Computed values

formula, space group, experiment, theory, result
KAg2VS4, P2, -, HSE06, calculated least direct gap 1.88 eV
PuF4, P-421c, PuF4 (C2/c): density = 7.1 g/cm³, HSE06, calculated least direct gap 3.67 eV; density 7.91 g/cm³
Bi2I3Cl3, Fdd2, -, HSE06, calculated least direct gap 3.54 eV
Li2ZnBe2Se4, I-42m, -, r²SCANh, calculated least direct gap 3.08 eV; density 4.15 g/cm³; energy above competing phases 219 meV/atom
MgV4O5, R3m, -, r²SCAN+U, calculated least direct gap 2.22 eV
Li2Fe2OSe3, C2, -, r2SCAN, calculated least direct gap 1.08 eV
MnAlO(PO4), C2/m, -, r2SCAN, calculated least direct gap 3.00 eV
KTl2CrF6, Fm-3m, -, HSE06, calculated least direct gap 4.61 eV
K4V2O7, C2, -, HSE06, calculated least direct gap 5.18 eV
ordered Sr0.5Ca0.5CuN, P-4m2, -, HSE06, calculated least direct gap 1.01 eV
KTiF3, C2/m, -, r²SCAN+U, calculated least direct gap 1.67 eV
Fr3AlCl6, C2/c, -, r²SCAN+rVV10, calculated least direct gap 5.08 eV